{"compound": "Y2HoCs3Se6", "space_group": "C2/m", "method": "DFT (PBEsol)", "magnetization M [μB/atom]": 0.33}
{"compound": "RhNi3", "system": "film with its surfaces parallel to the (100) planes, ~8 Å slab cut parallel to {0001} of the hexagonal parent structure, with Fe occupying the outermost Ni sites", "method": "r2SCAN meta-GGA", "magnetization M [μB/atom]": 1.62}
{"compound": "RhCo", "space_group": "#99", "system": "(110) surface, 3.7 Å thick film", "method": "DFT (PBEsol)", "magnetization M [μB/atom]": 1.28}
{"compound": "ZrTiSn", "space_group": "I4/mmm", "system": "(100) surface, 7.9 Å film", "method": "GAM", "remark": "doubtful", "magnetization M [μB/atom]": 0.35}
{"compound": "Fe2Pd8Ag", "space_group": "#12", "system": "(100) surface, 6.6 Å thick film", "method": "HSE06 hybrid DFT", "magnetization M [μB/atom]": 0.88}
{"compound": "K2AgVSe4", "space_group": "Fddd", "system": "(100) surface, 7.3 Å film", "method": "r2SCAN+D3(BJ)-ATM", "magnetization M [μB/atom]": 0.10}
{"compound": "Fe6AlGa", "space_group": "Amm2", "method": "DFT (PBEsol)", "magnetization M [μB/atom]": 1.59}
{"compound": "GdAu2Si2", "space_group": "#139", "system": "(100) surface, 8.5 Å thick film", "method": "HSE12s", "magnetization M [μB/atom]": 1.48}
{"compound": "MnFeB2", "space_group": "#38", "system": "(010) surface, 4.3 Å thick film", "method": "r2SCAN meta-GGA", "magnetization M [μB/atom]": 1.25}
{"compound": "Pt5Ni7", "space_group": "#12", "method": "HSE06 hybrid DFT", "magnetization M [μB/atom]": 0.71}
{"compound": "bcc Fe", "space_group": "#229", "system": "(110) surface, 11.8 Å thick film", "method": "DFT (PBEsol)", "magnetization M [μB/atom]": 2.25}
{"compound": "Heusler PrAu2In", "system": "(110) surface, 5.0 Å thick film", "method": "DFT-LDA", "magnetization M [μB/atom]": 0.69}
{"compound": "RuCoNi2", "space_group": "P-6m2", "method": "BEEF-vdW", "magnetization M [μB/atom]": 0.67}
{"compound": "cubic Pu3Ga", "system": "(111) surface, 7.7 Å thick film", "method": "DFT-LDA", "remark": "not the ground state", "magnetization M [μB/atom]": 3.96}
{"compound": "Ti2Mn3PdCd2", "space_group": "#69", "method": "r2SCAN meta-GGA", "remark": "doubtful", "magnetization M [μB/atom]": 0.88}
{"compound": "Nb2Co3Zn2", "space_group": "#166", "system": "(11-20) surface, 10.5 Å thick film", "method": "r2SCAN meta-GGA", "magnetization M [μB/atom]": 0.19}
{"compound": "ErZn", "system": "film with its surfaces parallel to the (110) planes, roughly 7 Å in thickness, outermost Er sites occupied by Y", "method": "HSE06 hybrid DFT", "magnetization M [μB/atom]": 0.51}
{"compound": "ScHfCuGa", "space_group": "F-43m", "system": "(110) surface, 9.2 Å film", "method": "vdW-DF", "magnetization M [μB/atom]": 0.01}
{"compound": "MnFe2Al3", "space_group": "#123", "method": "DFT (PBEsol)", "magnetization M [μB/atom]": 0.53}
{"compound": "TaCo4Ga3", "space_group": "I4/mmm", "method": "r2SCAN+rVV10", "magnetization M [μB/atom]": 0.33}
{"compound": "Fe6Ga", "space_group": "#166", "system": "(0001) surface, 17.1 Å thick film", "method": "HSE06 hybrid DFT", "magnetization M [μB/atom]": 2.42}
{"compound": "Rh2O3(II)-type Fe2O3", "system": "(100) surface, 10.3 Å thick film", "method": "DFT (PBEsol)", "magnetization M [μB/atom]": 0.67}
{"compound": "MoGeO4", "space_group": "#109", "system": "(110) surface, 4.5 Å thick film", "method": "r2SCAN meta-GGA", "magnetization M [μB/atom]": 0.00}
{"compound": "SrFeO2Cl", "space_group": "#12", "system": "(110) surface, 10.8 Å thick film", "method": "DFT-LDA", "remark": "not the ground state", "magnetization M [μB/atom]": 0.86}